Compound; Symmetry; Theory; Bulk modulus [GPa]
ordered Cd0.4Hg0.2Zn0.4S; R3m; GGA-PBE; 57
MgCdCl4; C2/m; PBE+D3(BJ); 22
YSc2N3 (yttrium scandium nitride); P-3m1; PET-OMat-S (machine-learned potential); 177
GaAlBiAs (gallium aluminum bismuth arsenide); I2_12_12_1; PET-OMat-S (machine-learned potential); 46